SiGe (P63/mmc) was studied in RPA@r2SCAN, where its ΔE relative to the ZB phase equals 477.1 meV/atom.
Within RPA@r2SCAN, AsGa (P6₃/mmc, no. 194) is found to have a ΔE relative to the ZB phase of 435.9 meV/atom.
CdO (R3m) was studied in HSE06 (remark: doubtful: it includes the strain energy of another functional's geometry), where its ΔE relative to the ZB phase equals -9.56 meV/atom.
Within HISS, AlP (P4₂/mnm, no. 136) (remark: doubtful: it includes the strain energy of another functional's geometry) is found to have a ΔE relative to the ZB phase of 78.65 meV/atom.
Within Stillinger-Weber (force field), wurtzite SeZn is found to have a ΔE relative to the ZB phase of 0.00 meV/atom.
rock-salt AlAs (Fm-3m) was studied in PET-MAD-S 1.6 (machine-learned potential), where its ΔE relative to the ZB phase equals 351.6 meV/atom.
Within GFN1-xTB (tight binding), InP (P4₂/mnm, no. 136) is found to have a ΔE relative to the ZB phase of 86.29 meV/atom.
cinnabar (HgS) (P3₂21, no. 154) was studied in rev-vdW-DF2, where its ΔE relative to the ZB phase equals -27.89 meV/atom.
Within PBEsol, β-BeO is found to have a ΔE relative to the ZB phase of 12.15 meV/atom.
Within PET-OMat-S (machine-learned potential), wurtzite BP (P63mc) is found to have a ΔE relative to the ZB phase of 13.23 meV/atom.
AsB (P6₃/mmc, no. 194) was studied in PET-OMat-S (machine-learned potential), where its ΔE relative to the ZB phase equals 1033 meV/atom.
Within HSE06, rock-salt BeTe (remark: doubtful: it includes the strain energy of another functional's geometry) is found to have a ΔE relative to the ZB phase of 582.8 meV/atom.